PbSnSe₂ in P1̄, no. 2, Pb_Sn⁰ (site 1 of 2), 24-site supercell, all Δμ = 0 relative to the elemental phases by PET-OMAD-S (machine-learned potential) → defect formation energy -0.17 eV
MgMn2P2O8F2 in P1, neutral Mg-on-Mn antisite (site 1 of 2), 30-atom cell, from the pure elements by DFT-LDA (remark: doubtful: it includes the strain energy of another functional's geometry) → defect formation energy -3.15 eV
La₄SbN₂ in P2₁/m, no. 11, V_Sb⁰, 28-site supercell, all Δμ = 0 relative to the elemental phases by r2SCAN+SOC (remark: doubtful: it includes the strain energy of another functional's geometry) → defect formation energy 3.72 eV
Y₄BiAs₂Se in P2/m, no. 10, V_Y⁰ (next to 3 As, 2 Bi and 1 Se), 32-site supercell, all Δμ = 0 relative to the elemental phases by optPBE-vdW (remark: doubtful: it includes the strain energy of another functional's geometry) → defect formation energy 3.11 eV
Y6ScAlN8 in P2/m, neutral Y vacancy (site 3 of 4), 32-atom cell, from the pure elements by DFT (PBEsol) → defect formation energy 8.62 eV
TaWMo₂C₄ in P3m1, no. 156, V_Mo⁰ (site 2 of 2), 32-site supercell, all Δμ = 0 relative to the elemental phases by PET-OMat-S (machine-learned potential) → defect formation energy 6.52 eV
WSTe in Cm, no. 8, Te_S⁰ (site 4 of 4), 24-site supercell, all Δμ = 0 relative to the elemental phases by PET-MAD-S 1.6 (machine-learned potential) (remark: doubtful: it includes the strain energy of another functional's geometry) → defect formation energy 1.27 eV
PdSi₃P₄ in I4̄2m, no. 121, P_Si⁰ (site 1 of 2), 32-site supercell, all Δμ = 0 relative to the elemental phases by HSE06 hybrid DFT (remark: doubtful: it includes the strain energy of another functional's geometry) → defect formation energy 1.78 eV
Ge₅Si₉C₂ in Pmm2, no. 25, V_Si⁰ (site 6 of 6), 32-site supercell, all Δμ = 0 relative to the elemental phases by HSE06 hybrid DFT (remark: doubtful: it includes the strain energy of another functional's geometry) → defect formation energy 3.38 eV
SrNb₅O₈ in P4/m, no. 83, V_O⁰ (site 1 of 2), 28-site supercell, all Δμ = 0 relative to the elemental phases by SevenNet-0 (machine-learned potential) → defect formation energy 5.21 eV
TaMoIr₂ in P4/mmm, no. 123, V_Ta⁰, 32-site supercell, all Δμ = 0 relative to the elemental phases by r2SCAN+SOC → defect formation energy 4.46 eV
LaFeAl₂O₆ in R3, no. 146, V_Al⁰ (site 2 of 2), 40-site supercell, all Δμ = 0 relative to the elemental phases by r2SCAN+rVV10 (remark: not the ground state) → defect formation energy 10.36 eV
Sr₂ZnGa₄Ge₃ in P4̄m2, no. 115, Zn_Ge⁰ (5-fold site), 30-site supercell, all Δμ = 0 relative to the elemental phases by DFT (PBEsol) (remark: doubtful) → defect formation energy 0.04 eV
Mg₃LaRh₈ in Cm, no. 8, V_Rh⁰ (site 2 of 4), 36-site supercell, all Δμ = 0 relative to the elemental phases by r2SCAN+SOC (remark: doubtful: it includes the strain energy of another functional's geometry) → defect formation energy 1.32 eV
Mg3Y3Pt2Cu in P31m, neutral Pt vacancy, 27-atom cell, from the pure elements by rMS-RPBEl (remark: doubtful: it includes the strain energy of another functional's geometry) → defect formation energy 2.86 eV
HfTi₅C₃ in C2/m, no. 12, V_C⁰ (site 2 of 4), 36-site supercell, all Δμ = 0 relative to the elemental phases by HSE06 hybrid DFT (remark: doubtful: it includes the strain energy of another functional's geometry) → defect formation energy 2.68 eV
WMo2S5Te, neutral S vacancy (site 5 of 5) in a sheet, 27-atom cell, from the pure elements by DFT (PBEsol) → defect formation energy 2.96 eV
In₄PAsSb₂ in I4̄2m, no. 121, V_As⁰, 32-site supercell, all Δμ = 0 relative to the elemental phases by r2SCAN meta-GGA (remark: doubtful) → defect formation energy 2.52 eV
Ca₆Au₅Cu in Cmmm, no. 65, Cuᵢ⁰, 36-site supercell, all Δμ = 0 relative to the elemental phases by r2SCAN meta-GGA → defect formation energy 1.05 eV
BaSeS in Cmcm, neutral Se vacancy, 30-atom cell, from the pure elements by MACE-MPA-0+D3(BJ) (machine-learned potential) → defect formation energy 0.18 eV
Nb₃Ru₅B₂ in P4/mbm, no. 127, Nb_Ru⁰ (4-fold site), 40-site supercell, all Δμ = 0 relative to the elemental phases by MACE-MPA-0 (machine-learned potential) → defect formation energy 1.08 eV
Sr3Ir4Sn4 in I-42m, neutral H interstitial, 33-atom cell, from the pure elements by r2SCAN+SOC (remark: doubtful: it includes the strain energy of another functional's geometry) → defect formation energy -0.06 eV
La5Si3O in Fmmm, neutral La vacancy (14-fold site), 36-atom cell, from the pure elements by DFT (PBEsol) → defect formation energy 1.10 eV
InGa₃PAs₃ in R3m, no. 160, As_P⁰, 32-site supercell, all Δμ = 0 relative to the elemental phases by r2SCAN meta-GGA → defect formation energy -0.03 eV